First-principles data

Au, (311) surface slab, thickness ~9 Å, Al replacing the outermost Au atoms; rev-vdW-DF2; near-Fermi-level density of states (DOS, window half-width ≈ 0.2 eV) 0.369 states/eV per atom
SnGeS2Se2 (#6), 2D sheet, 1-layer-thick film; rev-vdW-DF2 (remark: doubtful); ionization energy 6.30 eV